Simulation summary

At the r²SCAN+rVV10 level, Fe grown pseudomorphically on Ir(100) (remark: this method missed its lab check on wetting) shows an energy cost per film atom of growing monolayer 1 from strain-free bulk metal (negative when wetting is favoured) of -0.33 eV, a formation energy per atom of monolayer 2 relative to the unstrained bulk metal of 0.00 eV, a formation energy per atom of monolayer 3 relative to the unstrained bulk metal of -0.06 eV, a first-monolayer wetting energy per unit area relative to the bulk metal (negative = wetting) of -0.73 J m-2, an adsorption energy per atom of the first monolayer, free-atom reference (positive = exothermic) of 5.22 eV and an energy per film atom to move the first monolayer from on top of the substrate to just below its top layer of 0.09 eV.
At the rev-vdW-DF2 level, Mo grown pseudomorphically on Pd(110) (remark: the same calculation in r2SCAN+rVV10 missed its lab check on wetting) shows an energy cost per film atom of growing monolayer 1 from strain-free bulk metal (negative when wetting is favoured) of 0.80 eV, a formation energy per atom of monolayer 2 relative to the unstrained bulk metal of 0.03 eV, a formation energy per atom of monolayer 3 relative to the unstrained bulk metal of 0.35 eV, a first-monolayer wetting energy per unit area relative to the bulk metal (negative = wetting) of 1.19 J m-2, an adsorption energy per atom of the first monolayer, free-atom reference (positive = exothermic) of 5.96 eV and an energy per film atom to move the first monolayer from on top of the substrate to just below its top layer of -0.98 eV.
According to r²SCAN+rVV10, pseudomorphic Ni on Rh(100) (remark: this method missed its lab check on wetting) has an energy cost per film atom of growing monolayer 1 from strain-free bulk metal (negative when wetting is favoured) of -0.01 eV, a formation energy per atom of monolayer 2 relative to the unstrained bulk metal of 0.12 eV, a formation energy per atom of monolayer 3 relative to the unstrained bulk metal of 0.09 eV, a first-monolayer wetting energy per unit area relative to the bulk metal (negative = wetting) of -0.03 J m-2, an adsorption energy per atom of the first monolayer, free-atom reference (positive = exothermic) of 4.86 eV and an energy per film atom to move the first monolayer from on top of the substrate to just below its top layer of 0.08 eV.
According to RPBE, pseudomorphic Re on Rh(110) (remark: the same calculation in r2SCAN+rVV10 missed its lab check on wetting) has an energy cost per film atom of growing monolayer 1 from strain-free bulk metal (negative when wetting is favoured) of 0.55 eV, a formation energy per atom of monolayer 2 relative to the unstrained bulk metal of 0.06 eV, a formation energy per atom of monolayer 3 relative to the unstrained bulk metal of -0.03 eV, a first-monolayer wetting energy per unit area relative to the bulk metal (negative = wetting) of 0.84 J m-2, an adsorption energy per atom of the first monolayer, free-atom reference (positive = exothermic) of 6.50 eV and an energy per film atom to move the first monolayer from on top of the substrate to just below its top layer of -0.86 eV.